DFT results

crystal & space group & functional & remark & result \\
\hline
orthorhombic Br1 N3 S4 & Cmcm & r²SCAN+D4 & - & density 2.31 g/cm³; energy above competing phases 423 meV/atom \\
EuCu3Mn4O12 & Im-3 & r2SCAN & the magnetic order is undecided & magnetic moment 0.2 μB per atom \\
BaCu4S3 & Cmcm & PBE & - & formation energy -0.7 eV per atom \\
orthorhombic F1 O7 Ta3 & Cmm2 & HSE06 & - & calculated band gap 3.9 eV \\
PbLa2NiO6 & P21/c & r2SCAN & - & volume 14 Å³ per atom \\
TmBO3 & Ama2 & HSE06 & 4f levels left out & calculated least direct gap 7.19 eV \\
monoclinic Cr2 F7 Tl1 & C2/m & r²SCAN+rVV10 & - & magnetic moment 0.0 μB per atom \\
cubic Ca2 H6 Ru1 & Fm$\bar{3}$m & r2SCAN & - & energy to give off H2 2.14 eV per molecule; mass that the first step gives off as H2 3.23 % \\